Simulation summary

LaIn2O4I (space group P4/mmm) / MACE-MPA-0 (machine-learned potential) (remark: doubtful: the cell is unstable against strain in DFT) / elastic stiffness constant C11: 176.5 GPa / elastic stiffness constant C12: 71.95 GPa / elastic stiffness constant C13: 33.13 GPa / elastic stiffness constant C33: 94.25 GPa / elastic stiffness constant C44: -18.65 GPa
Ta7In (space group Fm-3m, No. 225) / PET-MAD-S 1.6 (machine-learned potential) (remark: doubtful: the cell is unstable against strain in DFT) / elastic stiffness constant C11: 124.9 GPa / elastic stiffness constant C12: 179.5 GPa / elastic stiffness constant C44: 59.85 GPa
CaCd2ZnSe4 (space group R3m) / GGA-PBEsol (remark: doubtful: the cell is unstable against strain in DFT) / elastic stiffness constant C11: 63.90 GPa / elastic stiffness constant C12: 40.36 GPa / elastic stiffness constant C13: 34.60 GPa / elastic stiffness constant C33: 82.83 GPa / elastic stiffness constant C44: -7.13 GPa
LiAgO (space group F-43m, No. 216) / MACE-MPA-0+D3(BJ) (machine-learned potential) (remark: doubtful: the cell is unstable against strain in DFT) / elastic stiffness constant C11: 136.6 GPa / elastic stiffness constant C12: 55.57 GPa / elastic stiffness constant C44: -82.48 GPa
Au4SnSb (space group P4mm, No. 99) / MACE-MPA-0 (machine-learned potential) / elastic stiffness constant C11: 79.51 GPa / elastic stiffness constant C12: 79.80 GPa / elastic stiffness constant C13: 80.45 GPa / elastic stiffness constant C33: 102.5 GPa / elastic stiffness constant C44: 14.80 GPa
Mg2Ir2P (space group P4/mbm, No. 127) / PET-OMat-S (machine-learned potential) (remark: doubtful: the cell is unstable against strain in DFT) / elastic stiffness constant C11: 168.5 GPa / elastic stiffness constant C12: 230.9 GPa / elastic stiffness constant C13: 69.03 GPa / elastic stiffness constant C33: 169.0 GPa / elastic stiffness constant C44: 32.59 GPa
Ti3Rh (space group Pm-3m, No. 221) / GGA-PBEsol (remark: doubtful: the cell is unstable against strain in DFT) / elastic stiffness constant C11: 118.4 GPa / elastic stiffness constant C12: 174.9 GPa / elastic stiffness constant C44: -23.53 GPa
BaHfIrAl (space group F-43m) / PET-OMat-S (machine-learned potential) / elastic stiffness constant C11: 126.1 GPa / elastic stiffness constant C12: 71.41 GPa / elastic stiffness constant C44: -25.64 GPa
LaAu2ZnGe2 (space group P-3m1, No. 164) / SevenNet-0 (machine-learned potential) (remark: doubtful: it relaxed to a cell whose proportions differ from the given one's by over 8%) / elastic stiffness constant C11: 91.42 GPa / elastic stiffness constant C12: 74.29 GPa / elastic stiffness constant C13: 67.87 GPa / elastic stiffness constant C33: 95.31 GPa / elastic stiffness constant C44: -42.12 GPa
CsTaF3 (space group Pm-3m, No. 221) / PBEsol+D3(BJ)-ATM / elastic stiffness constant C11: 158.9 GPa / elastic stiffness constant C12: 54.83 GPa / elastic stiffness constant C44: -10.01 GPa
Au2CuAg2Sn (space group R3m) / PET-MAD-S 1.6 (machine-learned potential) / elastic stiffness constant C11: 113.4 GPa / elastic stiffness constant C12: 90.80 GPa / elastic stiffness constant C13: 71.91 GPa / elastic stiffness constant C33: 78.34 GPa / elastic stiffness constant C44: -1.31 GPa
Al5Y (space group P4/mmm) / MACE-MPA-0 (machine-learned potential) / elastic stiffness constant C11: 69.38 GPa / elastic stiffness constant C12: 73.92 GPa / elastic stiffness constant C13: 46.97 GPa / elastic stiffness constant C33: 128.9 GPa / elastic stiffness constant C44: 43.51 GPa
NaPbSb (space group F-43m, No. 216) / BEEF-vdW / elastic stiffness constant C11: 36.60 GPa / elastic stiffness constant C12: 21.78 GPa / elastic stiffness constant C44: -0.39 GPa
KSr2Nb3O10 (space group P4/mmm, No. 123) / GGA-PBEsol (remark: doubtful: the cell is unstable against strain in DFT) / elastic stiffness constant C11: 282.4 GPa / elastic stiffness constant C12: 34.53 GPa / elastic stiffness constant C13: 47.04 GPa / elastic stiffness constant C33: 118.1 GPa / elastic stiffness constant C44: -54.54 GPa
Ag2In2Sb (space group P-3m1) / MACE-MPA-0 (machine-learned potential) / elastic stiffness constant C11: 52.13 GPa / elastic stiffness constant C12: 44.83 GPa / elastic stiffness constant C13: 38.30 GPa / elastic stiffness constant C33: 47.05 GPa / elastic stiffness constant C44: 10.83 GPa
RbLiBr2 (space group P4/nmm, No. 129) / LDA (remark: doubtful: the cell is unstable against strain in DFT) / elastic stiffness constant C11: 23.34 GPa / elastic stiffness constant C12: 40.04 GPa / elastic stiffness constant C13: 6.66 GPa / elastic stiffness constant C33: 44.33 GPa / elastic stiffness constant C44: 3.59 GPa
RbKNb2O6 (space group R3m, No. 160) / MACE-MPA-0 (machine-learned potential) / elastic stiffness constant C11: 171.9 GPa / elastic stiffness constant C12: 61.56 GPa / elastic stiffness constant C13: 36.43 GPa / elastic stiffness constant C33: 185.9 GPa / elastic stiffness constant C44: 22.97 GPa
AuZn2Al (space group I-4m2, No. 119) / PET-OMat-S (machine-learned potential) / elastic stiffness constant C11: 148.2 GPa / elastic stiffness constant C12: 77.76 GPa / elastic stiffness constant C13: 79.93 GPa / elastic stiffness constant C33: 126.3 GPa / elastic stiffness constant C44: -10.03 GPa
MgPt2In (space group Fm-3m) / GGA-PBEsol (remark: doubtful: the cell is unstable against strain in DFT) / elastic stiffness constant C11: 125.3 GPa / elastic stiffness constant C12: 166.8 GPa / elastic stiffness constant C44: 78.59 GPa
Ag4TiSe4 (space group I-42m, No. 121) / PET-OMAD-S+D3(BJ) (machine-learned potential) / elastic stiffness constant C11: 88.26 GPa / elastic stiffness constant C12: 55.16 GPa / elastic stiffness constant C13: 53.56 GPa / elastic stiffness constant C33: 67.12 GPa / elastic stiffness constant C44: -3.16 GPa
Ag2AuIn (space group F-43m, No. 216) / PET-MAD-S 1.6 (machine-learned potential) / elastic stiffness constant C11: 131.1 GPa / elastic stiffness constant C12: 71.55 GPa / elastic stiffness constant C13: 54.30 GPa / elastic stiffness constant C33: 149.6 GPa / elastic stiffness constant C44: 13.04 GPa
In2Ga2NAs3 (space group R3m, No. 160) / GGA-PBEsol (remark: doubtful: the cell is unstable against strain in DFT) / elastic stiffness constant C11: 31.80 GPa / elastic stiffness constant C12: 110.4 GPa / elastic stiffness constant C13: 44.20 GPa / elastic stiffness constant C33: 140.8 GPa / elastic stiffness constant C44: 25.92 GPa
Sn2GaSbS5 (space group R3m) / r2SCAN+rVV10 (remark: doubtful: it relaxed to a cell whose proportions differ from the given one's by over 8%) / elastic stiffness constant C11: 14.35 GPa / elastic stiffness constant C12: 104.0 GPa / elastic stiffness constant C13: 15.70 GPa / elastic stiffness constant C33: 22.99 GPa / elastic stiffness constant C44: 6.22 GPa
AgAlSe2 (silver aluminium selenide) (space group P42/m, No. 84) / PET-OMAD-S (machine-learned potential) / elastic stiffness constant C11: 17.93 GPa / elastic stiffness constant C12: 4.99 GPa / elastic stiffness constant C13: 4.61 GPa / elastic stiffness constant C33: 43.95 GPa / elastic stiffness constant C44: 0.22 GPa
Pd2CuZn (space group P4mm, No. 99) / PET-MAD-S 1.6 (machine-learned potential) (remark: doubtful: it relaxed to a cell whose proportions differ from the given one's by over 8%) / elastic stiffness constant C11: 126.5 GPa / elastic stiffness constant C12: 137.9 GPa / elastic stiffness constant C13: 136.8 GPa / elastic stiffness constant C33: 174.8 GPa / elastic stiffness constant C44: 74.17 GPa
RbIBr2 (rubidium dibromoiodide) (space group R-3m, No. 166) / SevenNet-l3i5 (machine-learned potential) / elastic stiffness constant C11: 5.97 GPa / elastic stiffness constant C12: 4.25 GPa / elastic stiffness constant C13: 5.82 GPa / elastic stiffness constant C33: 12.88 GPa / elastic stiffness constant C44: 0.23 GPa
K2AgF5 (space group P4/mmm) / HSE (remark: doubtful: it relaxed to a cell whose proportions differ from the given one's by over 8%) / elastic stiffness constant C11: 35.87 GPa / elastic stiffness constant C12: 5.86 GPa / elastic stiffness constant C13: 6.54 GPa / elastic stiffness constant C33: 69.12 GPa / elastic stiffness constant C44: -17.20 GPa / frequency of the highest optical mode at Γ in the computed cell: 569.2 cm^-1
ZnInSn (space group P4/nmm) / PET-OMAD-S (machine-learned potential) (remark: doubtful: the cell is unstable against strain in DFT) / elastic stiffness constant C11: 48.93 GPa / elastic stiffness constant C12: 50.07 GPa / elastic stiffness constant C13: 43.52 GPa / elastic stiffness constant C33: 69.74 GPa / elastic stiffness constant C44: 4.97 GPa
LuAu2In2 (space group I4/mmm) / GGA-PBEsol (remark: doubtful: the cell is unstable against strain in DFT) / elastic stiffness constant C11: 84.70 GPa / elastic stiffness constant C12: 128.1 GPa / elastic stiffness constant C13: 71.07 GPa / elastic stiffness constant C33: 171.5 GPa / elastic stiffness constant C44: 9.44 GPa
LaEr2In3 (space group P4/mmm, No. 123) / PET-OMat-S (machine-learned potential) / elastic stiffness constant C11: 53.46 GPa / elastic stiffness constant C12: 57.43 GPa / elastic stiffness constant C13: 50.57 GPa / elastic stiffness constant C33: 66.98 GPa / elastic stiffness constant C44: 43.10 GPa
PdSi2 (space group Fm-3m, No. 225) / PET-OMat-S (machine-learned potential) / elastic stiffness constant C11: 144.7 GPa / elastic stiffness constant C12: 139.1 GPa / elastic stiffness constant C44: -2.31 GPa
ScHf3Nb2 (space group P-62m, No. 189) / GGA-PBEsol (remark: doubtful: the cell is unstable against strain in DFT) / elastic stiffness constant C11: 14.95 GPa / elastic stiffness constant C12: 235.3 GPa / elastic stiffness constant C13: 93.10 GPa / elastic stiffness constant C33: 193.3 GPa / elastic stiffness constant C44: 19.75 GPa